Mo6W5Zr (#71) by DFT (r2SCAN) -> bulk modulus 269 GPa
Y3Ni2Al9 (Immm) by DFT (r2SCAN) -> bulk modulus 92 GPa